DFT results

We ran r²SCAN + SOC on electrons in orthorhombic Ga5As2PS3 (Pmm2) and found that its 600 K Seebeck coefficient when doped to 1e+18 carriers per cubic centimeter is -446 μV K⁻¹, its 600 K Seebeck coefficient when doped to 1e+19 carriers per cubic centimeter is -259 μV K⁻¹ and its 600 K Seebeck coefficient when doped to 1e+20 carriers per cubic centimeter is -119 μV K⁻¹. When electrons in CuIrSiS4 (Imma) is calculated with HSE06 + SOC, the 600 K Seebeck coefficient when doped to 1e+18 carriers per cubic centimeter is -496 μV K⁻¹, the 600 K Seebeck coefficient when doped to 1e+19 carriers per cubic centimeter is -302 μV K⁻¹, the 600 K Seebeck coefficient when doped to 1e+20 carriers per cubic centimeter is -135 μV K⁻¹ and the 600 K Seebeck coefficient when doped to 1e+21 carriers per cubic centimeter is -80 μV K⁻¹. We ran r²SCAN + SOC on holes in monoclinic KSeO2F (P21/m) and found that its 600 K Seebeck coefficient when doped to 1e+18 carriers per cubic centimeter is 779 μV K⁻¹, its 600 K Seebeck coefficient when doped to 1e+19 carriers per cubic centimeter is 581 μV K⁻¹, its 600 K Seebeck coefficient when doped to 1e+20 carriers per cubic centimeter is 383 μV K⁻¹ and its 600 K Seebeck coefficient when doped to 1e+21 carriers per cubic centimeter is 190 μV K⁻¹. We ran r²SCAN + SOC on holes in trigonal K2SO3 (P-3m1) (remark: The holes are so heavy that they may hop rather than move in bands, which the calculation assumes) and found that its 600 K Seebeck coefficient when doped to 1e+18 carriers per cubic centimeter is 821 μV K⁻¹, its 600 K Seebeck coefficient when doped to 1e+19 carriers per cubic centimeter is 622 μV K⁻¹, its 600 K Seebeck coefficient when doped to 1e+20 carriers per cubic centimeter is 424 μV K⁻¹ and its 600 K Seebeck coefficient when doped to 1e+21 carriers per cubic centimeter is 229 μV K⁻¹. When electrons in orthorhombic Sr4Bi2S (Cmce) is calculated with HSE06 + SOC, the 600 K Seebeck coefficient when doped to 1e+18 carriers per cubic centimeter is -302 μV K⁻¹, the 600 K Seebeck coefficient when doped to 1e+19 carriers per cubic centimeter is -136 μV K⁻¹ and the 600 K Seebeck coefficient when doped to 1e+20 carriers per cubic centimeter is -63 μV K⁻¹. When holes in krieselite (Al2GeO4F2) is calculated with HSE06 + SOC, the 600 K Seebeck coefficient when doped to 1e+18 carriers per cubic centimeter is 709 μV K⁻¹, the 600 K Seebeck coefficient when doped to 1e+19 carriers per cubic centimeter is 510 μV K⁻¹, the 600 K Seebeck coefficient when doped to 1e+20 carriers per cubic centimeter is 314 μV K⁻¹ and the 600 K Seebeck coefficient when doped to 1e+21 carriers per cubic centimeter is 135 μV K⁻¹. When holes in tetragonal MgHg2Cd2Se5 (I-4m2) is calculated with r²SCAN + SOC (remark: The undoped crystal's own electrons and holes change the coefficient by 10 μV/K or more up to 10¹⁸ per cm³ at 600 K and up to 10¹⁹ at 900 K, and the second set's often at heavier doping and lower temperature too. Those values, of which some even have their sign reversed, hang on the gap, and on giving electrons and holes the same relaxation time. r2SCAN usually makes a gap too narrow. HSE06 gives these bands a gap of 0.86 eV), the 600 K Seebeck coefficient when doped to 1e+18 carriers per cubic centimeter is 378 μV K⁻¹, the 600 K Seebeck coefficient when doped to 1e+19 carriers per cubic centimeter is 421 μV K⁻¹, the 600 K Seebeck coefficient when doped to 1e+20 carriers per cubic centimeter is 235 μV K⁻¹ and the 600 K Seebeck coefficient when doped to 1e+21 carriers per cubic centimeter is 81 μV K⁻¹. When electrons in orthorhombic Cd2GeP4 (Pnma) is calculated with HSE06 + SOC, the 600 K Seebeck coefficient when doped to 1e+18 carriers per cubic centimeter is -602 μV K⁻¹, the 600 K Seebeck coefficient when doped to 1e+19 carriers per cubic centimeter is -404 μV K⁻¹, the 600 K Seebeck coefficient when doped to 1e+20 carriers per cubic centimeter is -211 μV K⁻¹ and the 600 K Seebeck coefficient when doped to 1e+21 carriers per cubic centimeter is -54 μV K⁻¹. When holes in orthorhombic GeO2 (Ama2) is calculated with r²SCAN + SOC (remark: The holes are so heavy that they may hop rather than move in bands, which the calculation assumes), the 600 K Seebeck coefficient when doped to 1e+18 carriers per cubic centimeter is 876 μV K⁻¹, the 600 K Seebeck coefficient when doped to 1e+19 carriers per cubic centimeter is 677 μV K⁻¹, the 600 K Seebeck coefficient when doped to 1e+20 carriers per cubic centimeter is 479 μV K⁻¹ and the 600 K Seebeck coefficient when doped to 1e+21 carriers per cubic centimeter is 283 μV K⁻¹. We ran r²SCAN + SOC on holes in rhombohedral BaZnCr2O8 (R-3) and found that its 600 K Seebeck coefficient when doped to 1e+18 carriers per cubic centimeter is 824 μV K⁻¹, its 600 K Seebeck coefficient when doped to 1e+19 carriers per cubic centimeter is 626 μV K⁻¹, its 600 K Seebeck coefficient when doped to 1e+20 carriers per cubic centimeter is 427 μV K⁻¹ and its 600 K Seebeck coefficient when doped to 1e+21 carriers per cubic centimeter is 227 μV K⁻¹. We ran r²SCAN + SOC on electrons in SrMg2P2 (P-3m1) and found that its 600 K Seebeck coefficient when doped to 1e+18 carriers per cubic centimeter is -621 μV K⁻¹, its 600 K Seebeck coefficient when doped to 1e+19 carriers per cubic centimeter is -423 μV K⁻¹, its 600 K Seebeck coefficient when doped to 1e+20 carriers per cubic centimeter is -230 μV K⁻¹ and its 600 K Seebeck coefficient when doped to 1e+21 carriers per cubic centimeter is -73 μV K⁻¹. We ran r²SCAN + SOC on holes in tetragonal Ag2MgSnSe4 (I-42m) (remark: The undoped crystal's own electrons and holes change the coefficient by 10 μV/K or more up to 10¹⁸ per cm³ at 600 K and up to 10¹⁹ at 900 K, and the second set's often at heavier doping and lower temperature too. Those values, of which some even have their sign reversed, hang on the gap, and on giving electrons and holes the same relaxation time. r2SCAN usually makes a gap too narrow. HSE06 gives these bands a gap of 0.97 eV) and found that its 600 K Seebeck coefficient when doped to 1e+18 carriers per cubic centimeter is 295 μV K⁻¹, its 600 K Seebeck coefficient when doped to 1e+19 carriers per cubic centimeter is 460 μV K⁻¹, its 600 K Seebeck coefficient when doped to 1e+20 carriers per cubic centimeter is 278 μV K⁻¹ and its 600 K Seebeck coefficient when doped to 1e+21 carriers per cubic centimeter is 133 μV K⁻¹. When electrons in orthorhombic Cu3TaSe2S2 (Cmm2) is calculated with HSE06 + SOC, the 600 K Seebeck coefficient when doped to 1e+18 carriers per cubic centimeter is -710 μV K⁻¹, the 600 K Seebeck coefficient when doped to 1e+19 carriers per cubic centimeter is -512 μV K⁻¹, the 600 K Seebeck coefficient when doped to 1e+20 carriers per cubic centimeter is -315 μV K⁻¹ and the 600 K Seebeck coefficient when doped to 1e+21 carriers per cubic centimeter is -125 μV K⁻¹. We ran r²SCAN + SOC on electrons in hexagonal BaYGe4N7 (P63mc) and found that its 600 K Seebeck coefficient when doped to 1e+18 carriers per cubic centimeter is -414 μV K⁻¹, its 600 K Seebeck coefficient when doped to 1e+19 carriers per cubic centimeter is -223 μV K⁻¹ and its 600 K Seebeck coefficient when doped to 1e+20 carriers per cubic centimeter is -77 μV K⁻¹. When electrons in Li4SeO5 (C2/c) is calculated with HSE06 + SOC, the 600 K Seebeck coefficient when doped to 1e+18 carriers per cubic centimeter is -544 μV K⁻¹, the 600 K Seebeck coefficient when doped to 1e+19 carriers per cubic centimeter is -347 μV K⁻¹, the 600 K Seebeck coefficient when doped to 1e+20 carriers per cubic centimeter is -164 μV K⁻¹ and the 600 K Seebeck coefficient when doped to 1e+21 carriers per cubic centimeter is -47 μV K⁻¹. We ran HSE06 + SOC on electrons in monoclinic OsGe2 (C2/m) and found that its 600 K Seebeck coefficient when doped to 1e+18 carriers per cubic centimeter is 87 μV K⁻¹, its 600 K Seebeck coefficient when doped to 1e+19 carriers per cubic centimeter is -24 μV K⁻¹, its 600 K Seebeck coefficient when doped to 1e+20 carriers per cubic centimeter is -211 μV K⁻¹ and its 600 K Seebeck coefficient when doped to 1e+21 carriers per cubic centimeter is -83 μV K⁻¹. When electrons in monoclinic PtGeO4 (C2/m) is calculated with HSE06 + SOC, the 600 K Seebeck coefficient when doped to 1e+18 carriers per cubic centimeter is -577 μV K⁻¹, the 600 K Seebeck coefficient when doped to 1e+19 carriers per cubic centimeter is -380 μV K⁻¹, the 600 K Seebeck coefficient when doped to 1e+20 carriers per cubic centimeter is -195 μV K⁻¹ and the 600 K Seebeck coefficient when doped to 1e+21 carriers per cubic centimeter is -96 μV K⁻¹. We ran r²SCAN + SOC on holes in tetragonal AgGa5Se4S4 (P-42m) (remark: The undoped crystal's own electrons and holes change the coefficient by 10 μV/K or more up to 10¹⁸ per cm³ at 900 K, and the second set's often at heavier doping and lower temperature too. Those values hang on the gap, and on giving electrons and holes the same relaxation time. r2SCAN usually makes a gap too narrow. HSE06 gives these bands a gap of 1.49 eV) and found that its 600 K Seebeck coefficient when doped to 1e+18 carriers per cubic centimeter is 686 μV K⁻¹, its 600 K Seebeck coefficient when doped to 1e+19 carriers per cubic centimeter is 488 μV K⁻¹, its 600 K Seebeck coefficient when doped to 1e+20 carriers per cubic centimeter is 290 μV K⁻¹ and its 600 K Seebeck coefficient when doped to 1e+21 carriers per cubic centimeter is 100 μV K⁻¹. We ran r²SCAN + SOC on electrons in monoclinic AgRhS2 (P21/m) (remark: The undoped crystal's own electrons and holes change the coefficient by 10 μV/K or more up to 10¹⁸ per cm³ at 900 K, and the second set's often at heavier doping and lower temperature too. Those values hang on the gap, and on giving electrons and holes the same relaxation time. r2SCAN usually makes a gap too narrow. HSE06 gives these bands a gap of 1.62 eV) and found that its 600 K Seebeck coefficient when doped to 1e+18 carriers per cubic centimeter is -596 μV K⁻¹, its 600 K Seebeck coefficient when doped to 1e+19 carriers per cubic centimeter is -400 μV K⁻¹, its 600 K Seebeck coefficient when doped to 1e+20 carriers per cubic centimeter is -210 μV K⁻¹ and its 600 K Seebeck coefficient when doped to 1e+21 carriers per cubic centimeter is -70 μV K⁻¹. We ran r²SCAN + SOC on holes in Dion–Jacobson layered perovskite RbCa2Nb3O10 and found that its 600 K Seebeck coefficient when doped to 1e+18 carriers per cubic centimeter is 790 μV K⁻¹, its 600 K Seebeck coefficient when doped to 1e+19 carriers per cubic centimeter is 592 μV K⁻¹, its 600 K Seebeck coefficient when doped to 1e+20 carriers per cubic centimeter is 393 μV K⁻¹ and its 600 K Seebeck coefficient when doped to 1e+21 carriers per cubic centimeter is 190 μV K⁻¹. When holes in AgCO2 (P21/c) is calculated with HSE06 + SOC, the 600 K Seebeck coefficient when doped to 1e+18 carriers per cubic centimeter is 832 μV K⁻¹, the 600 K Seebeck coefficient when doped to 1e+19 carriers per cubic centimeter is 633 μV K⁻¹, the 600 K Seebeck coefficient when doped to 1e+20 carriers per cubic centimeter is 435 μV K⁻¹ and the 600 K Seebeck coefficient when doped to 1e+21 carriers per cubic centimeter is 236 μV K⁻¹. We ran HSE06 + SOC on holes in Ca2Ta2O7 (C2/m) and found that its 600 K Seebeck coefficient when doped to 1e+18 carriers per cubic centimeter is 795 μV K⁻¹, its 600 K Seebeck coefficient when doped to 1e+19 carriers per cubic centimeter is 597 μV K⁻¹, its 600 K Seebeck coefficient when doped to 1e+20 carriers per cubic centimeter is 401 μV K⁻¹ and its 600 K Seebeck coefficient when doped to 1e+21 carriers per cubic centimeter is 219 μV K⁻¹. We ran r²SCAN + SOC on holes in CdBeTe2 (Cm) and found that its 600 K Seebeck coefficient when doped to 1e+18 carriers per cubic centimeter is 502 μV K⁻¹, its 600 K Seebeck coefficient when doped to 1e+19 carriers per cubic centimeter is 309 μV K⁻¹, its 600 K Seebeck coefficient when doped to 1e+20 carriers per cubic centimeter is 153 μV K⁻¹ and its 600 K Seebeck coefficient when doped to 1e+21 carriers per cubic centimeter is 63 μV K⁻¹. When electrons in kesterite AgCuZnSnSe4 is calculated with r²SCAN + SOC (remark: The undoped crystal's own electrons and holes change the coefficient by 10 μV/K or more up to 10¹⁸ per cm³ at 600 K and up to 10¹⁹ at 900 K, and the second set's often at heavier doping and lower temperature too. Those values hang on the gap, and on giving electrons and holes the same relaxation time. r2SCAN usually makes a gap too narrow. HSE06 gives these bands a gap of 0.75 eV), the 600 K Seebeck coefficient when doped to 1e+18 carriers per cubic centimeter is -111 μV K⁻¹, the 600 K Seebeck coefficient when doped to 1e+19 carriers per cubic centimeter is -111 μV K⁻¹ and the 600 K Seebeck coefficient when doped to 1e+20 carriers per cubic centimeter is -99 μV K⁻¹.